DFT results

crystal & case & functional & remark & quadrupole coupling C_Q of ⁷¹Ga [MHz] \\
\hline
melt-quenched amorphous InGaZnO$_{4}$ (quench rate 270 K/ps) & Ga atom (bonded to 4 O; 3.62 Å from the defect) at an O vacancy (charge +2; the missing O was bonded to 1 In and 2 Ga; nearest metals Ga at 1.6 Å, Ga at 2.1 Å, In at 2.3 Å, In at 3.3 Å and Zn at 3.6 Å) & LAK on r²SCAN geometries & such values missed their lab check; a learned potential made the glass; includes a lasting rearrangement of the glass & 17.6 \\